| Formula | Space group | Theory | Result |
|---|---|---|---|
| V10S21 | P-1 | r2SCAN+rVV10 | E_exfol 20.3 meV Å⁻² |
| orthorhombic PdS₂ | Pbca, #61 | r2SCAN+rVV10 | E_exfol 26.3 meV Å⁻²; exfoliation energy E_exf (dispersion term omitted) 9.2 meV Å⁻² |
| 1T-NbS₂ | - | r2SCAN+D4 | E_exfol 19.7 meV Å⁻²; exfoliation energy E_exf (dispersion term omitted) 6.1 meV Å⁻² |
| Co₈CrTi₄Si₁₆O₅₁ | P1, #1 | r2SCAN+U+rVV10 | E_exfol 5.7 meV Å⁻² |